Simulation summary

formula; system; method; remark; in-plane infrared intensity Ix + Iy per cell [km/mol]
α-cristobalite SiO2(101) surface with 4.9 single silanol groups per nm²; "band of the torsion of OH bonded to Si (mixed with the torsion of OH bonded to Ge; one mode per cell) at the reacting site before the step Ge-O-H* + Hf(NMe2)4 → Ge-O-Hf(NMe2)3* + HNMe2 (earlier: GeCl4 binds at O-H and loses Cl as HCl, then H2O replaces the grafted group's Cl with OH, releasing HCl (three times)), 1.6 nm² cell"; GGA-PBEsol; "not checked against measurements; less sure, as it couples to atoms that were held; rough, from few k-points"; 65